DFT results

Pt2Ta (Immm, no. 71) was studied in DFT-r2SCAN, where its lowest zone-center optical phonon frequency (negative if imaginary) equals 107.3 1/cm. Within DFT-PBEsol, ZnIr2Zr (P4/mmm, no. 123) (-1.5% biaxial strain in the (110) plane) is found to have a lowest zone-center optical phonon frequency (negative if imaginary) of 129.7 1/cm. Cd5Mg2STe6 (R3m, no. 160) was studied in DFT-HSE06, where its calculated Eg^dir equals 1.289 eV. Bi2Au2Ba (P2_1/m, no. 11) was studied in DFT-r2SCAN, where its E_f equals -0.57 eV per atom. Within optPBE-vdW, YZr2Al (P4/mmm) (remark: doubtful) is found to have a mean Fermi speed of 2.271 10⁵ m/s. Within DFT (LDA), MoV4 (R-3m, no. 166) (at 8 GPa) is found to have an average DOS within approximately ±0.2 eV of the Fermi level of 1.327 states/eV per atom. MgPb3S4 (C2/m) was studied in DFT-r2SCAN, where its orientationally averaged effective hole mass (harmonic average) equals 0.247 m₀. Measurements on Lu2Si2O7 (C2/m) find a refractive index of 1.74 (Ce-doped). Within HSE06+BSE, Lu2Si2O7 (Fd-3m, no. 227) (remark: doubtful) is found to have an exciton binding energy (lowest direct state) of 1.312 eV, a lowest dipole-allowed exciton energy of 5.964 eV and a n at 589 nm including e–h interaction of 1.941.